Simulation summary

[MN15-L] Zr5W3 (P4/mmm): density of states within about 0.2 eV of the Fermi level = 1.407 states/eV per atom